{"formula": "monoclinic ordered Hf0.5Zr0.5SiO4", "sg": "Pm", "xc": "DFT-PBEsol", "remark": "doubtful", "effective mass of electrons [m₀]": 1.72}
{"formula": "orthorhombic rubidium lutetium titanium oxide (RbLuTi2O6)", "sg": "Amm2", "xc": "DFT-PBEsol", "harmonic mean of the directional hole effective masses [m₀]": 1.606}
{"formula": "orthorhombic lead silicide (Pb3Si5)", "sg": "Pmm2", "case": "-2% isotropic strain within the (001) plane", "xc": "DFT-r2SCAN", "volume [Å³/atom]": 26}
{"formula": "B2 PtAl", "sg": "Pm-3m", "xc": "DFT-PBEsol", "K_0 [GPa]": 203}